Computed values

According to HSE06, scheelite-type lutetium arsenate has a formation enthalpy of -2.44 eV atom⁻¹. At the r²SCAN level, Sc2W3O12 (R3) shows a formation enthalpy of -2.74 eV atom⁻¹. When Sc2W3O12 (Pbcn) is measured, the formation enthalpy is -4657 kJ/mol. At the r²SCAN level, silver aluminium telluride (AgAlTe₂) (P4₁2₁2) shows a formation enthalpy of -0.38 eV atom⁻¹. According to r2SCAN+D4, As₅N₂S₈Cl₅ (P1) has a formation enthalpy of -0.17 eV atom⁻¹. According to r2SCAN+D4, the lithium titanium sulfide Li₄TiS₄ (P6₃mc) has a formation enthalpy of -1.46 eV atom⁻¹. At the r2SCAN+rVV10 level, the rubidium lithium gallium bromide Rb₂LiGaBr₆ (Fm3̄m) shows a formation enthalpy of -1.51 eV atom⁻¹. According to r²SCAN, corundum-type lutetium(III) sulfide has a formation enthalpy of -2.31 eV atom⁻¹. At the r2SCAN+rVV10 level, the rubidium iron arsenide RbFeAs (P4/nmm) shows a formation enthalpy of -0.33 eV atom⁻¹. According to HSE06, ordered Cs₀.₅K₀.₅ClO₄ (R3̄m) has a formation enthalpy of -0.64 eV atom⁻¹. At the PBEsol level, the copper manganese gallium sulfide CuMnGa₄S₈ (P1) shows a formation enthalpy of -0.58 eV atom⁻¹. At the r²SCAN level, ordered Ge₀.₇₅Si₀.₂₅O₂ (Cmmm) shows a formation enthalpy of -2.07 eV atom⁻¹. At the r²SCAN level, intermetallic Hf₉Zr₄Fe₂₃ (P31m) shows a formation enthalpy of -0.19 eV atom⁻¹. According to r²SCAN, double perovskite LiSr₂ReO₆ (I4/m) has a formation enthalpy of -2.58 eV atom⁻¹. At the r²SCAN level, Ba2Fe2Al2H13 (P1) shows a formation enthalpy of -0.32 eV atom⁻¹. At the r2SCAN+rVV10 level, Rb3YCl6 (Fm-3m) shows a formation enthalpy of -2.43 eV atom⁻¹. At the HSE06 level, LiRaSF (P4/nmm) shows a formation enthalpy of -2.56 eV atom⁻¹. According to r²SCAN, intermetallic Hf₂Nb₃Ir₃ (P6₃/mcm) has a formation enthalpy of -0.44 eV atom⁻¹. At the r2SCAN+U level, ThO2 (Fm-3m) shows a formation enthalpy of -4.29 eV atom⁻¹. Measurements on it find a formation enthalpy of -1227.2 kJ/mol. According to PBE, Ag4Sn3Se5 (C2) has a formation enthalpy of -0.23 eV atom⁻¹. At the HSE06+D3 level, ZnSbO₂Cl (P2₁/m) shows a formation enthalpy of -1.37 eV atom⁻¹. At the r²SCAN level, intermetallic PaAu₂ (P6/mmm) shows a formation enthalpy of -0.59 eV atom⁻¹. According to r²SCAN, the thallium gold chloride TlAuCl₂ (Pa3̄) has a formation enthalpy of -0.76 eV atom⁻¹. At the r²SCAN level, intermetallic Ta₅Zn₁₈ (I4mm) shows a formation enthalpy of -0.05 eV atom⁻¹. According to r²SCAN, the bismuth protactinium telluride BiPa₄Te₃ (Im3̄m) has a formation enthalpy of -0.66 eV atom⁻¹. At the PBE level, Ti2Al5Si (P-4m2) shows a formation enthalpy of -0.42 eV atom⁻¹. At the PBE level, intermetallic Mn₂CoGa (P4/mmm) shows a formation enthalpy of -0.06 eV atom⁻¹. At the r2SCAN+U level, SrNiF5 (P42/mmc) shows a formation enthalpy of -2.83 eV atom⁻¹. At the r²SCAN level, ordered Hf₀.₇₅Zr₀.₂₅O₂ (P1) shows a formation enthalpy of -3.77 eV atom⁻¹. According to r2SCAN+rVV10, Li₂BaSiS₄ (I4̄2m) has a formation enthalpy of -1.60 eV atom⁻¹. At the HSE06 level, monoclinic Dy2O3 (C2/m) shows a formation enthalpy of -3.67 eV atom⁻¹. As measured, Dy2O3 (Ia-3) has a formation enthalpy of -445.8 kcal/mol, or -3.866 eV/atom (298 K, combustion calorimetry). According to r²SCAN, Si₂O₃F₂ (Fdd2) has a formation enthalpy of -3.15 eV atom⁻¹. According to r2SCAN+rVV10, the rubidium thallium bromide RbTlBr₃ (P1̄) has a formation enthalpy of -1.17 eV atom⁻¹.